{"compound": "amorphous HfO2 surface with an F coverage of 6.7 nm⁻²", "system": "ligand transfer F* + Hacac → acac* + HF, which hands acac to a top Hf atom (originally bonded to 5 F and 1 O), periodic surface cell, 1.19 nm² in area", "method": "r2SCAN+rVV10", "remark": "one patch of a glass that a learned potential made; the product has a lower form; the surface is metastable, as it has a lower form", "d(O–Hf) of the new bond in the product [Å]": 2.12}